First-principles data

C (Fd3̄m, #227), Sn-vacancy complex (Sn(C)–v(C)), -1 charge state, S = 1/2, approximate C2h symmetry; DD-PBE0 on HSE06 geometries; combined contribution of all carbon atoms to the net spin magnetisation 0.99 electrons; combined contribution of all tin atoms to the net spin magnetisation 0.01 electrons
the third transition state in the aqueous cleavage of the Si-Si bond of SiH(OSiH3)2-SiH3 (a cluster model of silicon's native oxide) by NH2O⁻, 3 further explicit waters, etchant at 1 mol/L, associative path; at this point: H transfer; ωB97M-V/SMD//B3LYP-D4; IAO net charge q(Si) of the central atom 1.68 e; q_IAO(leaving Si) 0.05 e
tin silicate model compound SiF₃-OSn(OH)₃ undergoing Si–O cleavage by H₃PO₄ in aqueous medium, 3 added explicit waters, c(etchant) = 1 mol/L, along the associative path; LC-ωPBE-D3(BJ)/SMD//B3LYP-D4 (remark: this method missed its lab check; includes the metal's uptake of water; the metal may hold too few waters; forms with a further bridge, which can be much lower, were left out); relative Gibbs energy of intermediate 3 (adduct, 25 °C, separated reactants = 0) -45.5 kJ mol⁻¹; free energy ΔG of the fourth reaction intermediate referenced to infinitely separated reactants (adduct, 25 °C) -41.2 kJ mol⁻¹; free energy of TS5 (Si-O bond breaking) at 25 °C with respect to the separated reactants -15.5 kJ mol⁻¹; Gibbs free energy of the product complex relative to the separated reactants at 25 °C -38.2 kJ mol⁻¹
OH-terminated m-ZrO₂(1̄11) (4.5 bridging OH nm⁻²), surface Zr atom (bonded to 6 O, and to N of the adsorbate; 1.3 Å below the adsorbate-free surface's top heavy atom) beside the adsorbed product of the step O-H* + O-Zr(NMe2)3* → (O)2Zr(NMe2)2* + HNMe2 (earlier: Zr(NMe2)4 binds at O-H and loses NMe2 as HNMe2), surface concentration Γ = 0.75 nm⁻²; HSE06 ΔSCF on r2SCAN+rVV10 geometries (remark: its lab check passed, but had no case like this; the product may have lower forms; less sure for a transition metal in a compound); Zr 3d5/2 binding energy shift relative to the substrate peak -0.12 eV
reaction Rh(EtCp)(chd)* + O* → Rh(cyclo[CH2CHCHCHCHCH])(EtCp)* + OH* on Rh(211) precovered with 7.9 O per nm², 1.78 nm² cell, chd: 1,3-cyclohexadiene; harmonic transition-state theory on RPBE//rev-vdW-DF2 (remark: the layer rearranges into a higher form than its reference, and a lower one may exist; an adsorbate's ring lies on the surface, and has nearly left its metal; the surface itself rearranges; the barrier may be too low, as DFT didn't follow the whole path; may be too fast, as any rise to the separated fragments isn't counted); common logarithm of the rate constant of the forward reaction in s⁻¹ per site, at 200 °C and unit coverages 7.7; common logarithm of the rate constant of the forward reaction in s⁻¹ per site, at 300 °C and unit coverages 8.7; common logarithm of the rate constant of the forward reaction in s⁻¹ per site, at 400 °C and unit coverages 9.3
wurtzite-type Al₀.₈₆B₀.₁₄N in bulk form, ordered alloy with zigzag chains of the rarer cation, stress-free; PBEsol on r2SCAN+rVV10 geometries (remark: not checked against measurements); optical permittivity normal to (0001) 4.79
wurtzite AlN (P63mc), Ca on Al's site next to O on N's site, charge 0, atom: O with 3 Al at 1.86 to 1.88 Å and 1 Ca at 2.21 Å, part of the defect; PBEsol ΔSCF on r2SCAN geometries (remark: such values missed their lab check); O 1s XPS chemical shift vs. O on the N site (q = +1) -1.02 eV
a-Al₂O₃/a-InGaZnO₄ stack, O atom (bonded to 3 Al at 1.80 to 1.90 Å; 2.8 Å from the defect's centre; 1.0 Å into the amorphous Al2O3 from the interface) at an O vacancy with added F (charge +1; 0.9 Å into the amorphous Al2O3 from the interface) in a stack; PBEsol ΔSCF on HSE06 geometries (remark: atoms' shifts narrowly missed their lab check; one small model of the interface; includes a wider rearrangement of the stack; atoms move off their sites); O 1s binding energy shift relative to the average inside the defect-free amorphous Al₂O₃ 0.99 eV; initial-state (IS) core-level shift ΔE_IS of O 1s, with the mean binding energy inside the defect-free amorphous Al₂O₃ taken as zero 1.17 eV; ΔBE(O 1s), final-state component, w.r.t. avg. BE inside defect-free a-Al₂O₃ -0.18 eV
Ta2N (P-3m1), randomly placed Ru atoms on Ta sites, 3.0 per 100 lattice sites, or 5% of the Ta sites; PBEsol; minimum interatomic distance r_min for Ru-Ru pairs 2.76 Å; smallest separation between any ruthenium atom and its nearest nitrogen neighbour 2.14 Å; smallest separation between any ruthenium atom and its nearest tantalum neighbour 2.47 Å; minimum interatomic distance r_min for N-N pairs 2.94 Å; smallest separation between any nitrogen atom and its nearest tantalum neighbour 2.06 Å; minimum interatomic distance r_min for Ta-Ta pairs 2.86 Å
bare In0.5Ga0.5As(110), Si atom (in ClH2Si; bonded to 2 H and Cl, and to As of the surface) of reacted SiH2Cl2 (split into ClH2Si (on As) and Cl (on Ga)), coverage 0.69 per nm²; HSE06 ΔSCF on r2SCAN+rVV10 geometries (remark: not checked against measurements; the alloy is an ordered stand-in; other products may be lower); ΔBE(Si 2p3/2) vs. Si bonded to 2 H and 2 Cl in SiH₂Cl₂(g) -2.53 eV
SiHF₃* → SiF₃* + H* on Si-terminated ZrSi₂(021) (c < a < b); harmonic transition-state theory on rev-vdW-DF2 (remark: this method missed its lab check on barriers); log10 k_fwd (s⁻¹) at 200 °C 10.6; log10 k_fwd (s⁻¹) at 300 °C 10.8; log10 k_fwd (s⁻¹) at 400 °C 11.0; log10 of the reverse rate constant in s⁻¹ at 300 °C, per site at unit coverages 1.6; log10 of the reaction probability per incident gas molecule at 300 °C -2.8
B4 ZnO with 8.33% S occupancy of the anion site, no applied stress or strain, Zn₄₈O₄₄S₄ cell, mono-domain; r2SCAN+rVV10 (remark: not checked against measurements); piezoelectric stress coefficient e33 1.25 C/m²; piezoelectric stress coefficient e31 -0.62 C/m²; piezoelectric stress coefficient e15 -0.50 C/m²; piezoelectric stress constant e31,f of a clamped thin film -1.25 C/m²